First-principles data

Crystal	Symmetry	System	Functional	Remark	Result
diamond-cubic Ge	Fd-3m	interstitial Na, charge +1	PBEsol	-	nearest-neighbor Na–Ge distance (4 Ge atoms) 2.62 Å; Na–Ge distance (5th to 10th nearest Ge atoms) 2.90 Å
dissociation of Ta(NH₂)₃⁺ into Ta(NH₂)₂ and NH₂⁺ in the gas phase	-	-	ωB97M-V//ωB97X-D3(BJ)	not checked against measurements	dissociation energy at 0 K 9.73 eV
H interstitial in amorphous In-Ga-Zn-O (In:Ga:Zn = 1:1:2)	-	model 5 (162 atoms/cell)	DD-PBE0 + transition-state theory with r2SCAN prefactors	a learned potential made the glass; the activation energy is too high, to judge by measurements	E_a(D) of the defect (q = +1, 100–400 °C) 1.29 eV; log10 of the diffusion pre-exponential factor D_0 in cm²/s, charge state +1, 100 to 400 °C -1.4
magnesium oxide	Fm-3m	point defect Li_Mg, net charge -1 per defect, number density 1 x 10^20/cm^3, scattering by free charge carriers excluded	r2SCAN + T-matrix and Boltzmann transport	this method missed its lab check on dopants that give free carriers; the defect's scattering is probably a little low	average phonon-defect relaxation rate 1/τ at 2 THz, force-constant change only 0.074 ns⁻¹; average phonon-defect relaxation rate 1/τ at 3 THz, force-constant change only 0.65 ns⁻¹; average phonon-defect relaxation rate 1/τ at 4 THz, force-constant change only 6.7 ns⁻¹; average phonon-defect relaxation rate 1/τ at 6 THz, force-constant change only 87 ns⁻¹; average phonon-defect relaxation rate 1/τ at 8 THz, force-constant change only 47 ns⁻¹; average phonon-defect relaxation rate 1/τ at 12 THz, force-constant change only 94 ns⁻¹
amorphous Ga2O3	-	Ga atom (bonded to 5 O; 2.45 Å from the defect) at interstitial H (charge -1; as a hydroxyl; nearest metals Ga at 2.4 Å, Ga at 2.7 Å, Ga at 3.6 Å, Ga at 3.7 Å and Ga at 3.7 Å)	r²SCAN	such values missed their lab check; a learned potential made the glass; metals trap two of the electrons, and in HSE06 such forms are almost never as stable as charge +1	gallium-71 quadrupolar coupling C_Q 9.2 MHz; quadrupolar asymmetry parameter η_Q 0.64
crystalline ZnF₂	P42/mnm	etch reaction ZnF2(s) + HCOOH(g) → ZnF(HCOO)(g) + HF(g)	r2SCAN+rVV10	-	ΔE_overall per atom removed 2.68 eV
reaction Si₂H₆* + I* → SiH₃SiH₂* + HI* on Si-terminated TaSi₂(10-12)	-	-	rev-vdW-DF2	-	Si-H separation at the saddle point for the dissociating bond 2.75 Å; length of the forming H-I bond in the transition state 1.86 Å; magnitude of the TS imaginary frequency with the slab atoms held fixed 230 cm^-1; Q_ads^TS (Bader, net) -0.54 e; ZPE difference between transition state and initial state -0.11 eV
oxygen vacancy in amorphous In–Zn–O (In:Zn = 5:1)	-	model 2 (174 atoms/cell)	r²SCAN	a learned potential made the glass; not checked against measurements	average relative energy across all O sites, each only locally relaxed, with the most stable configuration found as zero, charge +2 1.23 eV; spread (standard deviation) of the site energies over all O sites in charge state +2, each locally relaxed 0.60 eV